Computed values

At the DFT-r2SCAN level, CuGaHgTe3 in #8 shows a density of 6.645 g/cm³, a mean distance to the nearest neighbour of 2.618 Å, a lattice constant a of 14.53 Å, a lattice constant b of 4.374 Å, a lattice constant c of 6.239 Å and a β of the conventional cell of 115.4 °. According to DFT-r2SCAN, TeZr2 in #164 has a density of 6.927 g/cm³, a mean distance to the nearest neighbour of 2.961 Å, a lattice constant a of 3.647 Å, a lattice constant c of 6.454 Å and a mean distance from the Te site to its 6 nearest neighbours of 2.961 Å.